Simulation summary

Task: estimate the HSE06 on r2SCAN geometries result for an O atom (of a hydroxyl; neighbours Ga at 2.00 Å (which has 4 O), Zn at 2.04 Å (4 O), Zn at 2.10 Å (4 O); H at 0.983 Å; 0.98 Å from the defect) at interstitial H (charge +1; as a hydroxyl; nearest metals Ga at 2.4 Å, Zn at 2.4 Å, Zn at 2.6 Å, Zn at 2.9 Å and Zn at 3.2 Å) in amorphous phase of InGaZnO4 (270 K/ps quench) (remark: such values missed their lab check; a learned potential made the glass; the sign means little, as η is near 1).
Answer: C_Q(¹⁷O) -5.48 MHz and electric-field-gradient (EFG) asymmetry η 0.91